Simulation summary

formula, space group, functional, remark, E_f [eV per atom], observed
PbO, "Pmn21, no. 31", rev-vdW-DF2, -, -1.22, "PbO (α, red, tetragonal, P4/nmm): formation enthalpy = -218.99 kJ/mol (298.15 K)"
Au4Al, R-3m, PBEsol, -, -0.15, -
In4GaP2Sb3, "Cm, no. 8", r2SCAN+rVV10, doubtful: it includes the strain energy of another functional's geometry, -0.23, -
Ga6TeSe3S2, "Cm, no. 8", PBE+D3(BJ), -, -0.56, -
Pb3ZrHfSnO9, "Cm, no. 8", PBE, doubtful: it includes the strain energy of another functional's geometry, -2.14, -
PtCu2, C2/m, PET-MAD-S 1.6 (machine-learned potential), -, -0.15, -
Fe2Ni2Tl2TeS3, "C2, no. 5", PBEsol, not the ground state, -0.33, -
W2Se3Te, "Pmc21, no. 26", r2SCAN, doubtful: it includes the strain energy of another functional's geometry, -0.46, -
Ti3CN2, "P-3m1, no. 164", LDA, doubtful: it includes the strain energy of another functional's geometry, -1.76, -
LaY, "R3m, no. 160", PET-OMAD-S (machine-learned potential), -, 0.05, -
Ti3NbSi8, "Amm2, no. 38", PBEsol, -, -0.63, -
Ge2BiSbSe5, "Cm, no. 8", AM05, doubtful: it includes the strain energy of another functional's geometry, -0.26, -
In2AlPAs2, "P3m1, no. 156", revPBE, doubtful: it includes the strain energy of another functional's geometry, -0.31, -
TiVCo2Si2, "Pmn21, no. 31", r2SCAN, doubtful: it includes the strain energy of another functional's geometry, -0.65, -
AuCuSn2, "Pnnm, no. 58", PET-MAD-S 1.6 (machine-learned potential), -, -0.06, -
Ge2SiN4, "Pm, no. 6", MS2, doubtful: it includes the strain energy of another functional's geometry, -0.41, -